{"compound": "trigonal Pd₂CuAl₃", "space_group": "P3̄m1", "method": "HSE06", "calculated VBM–CBM gap [eV]": 0.00}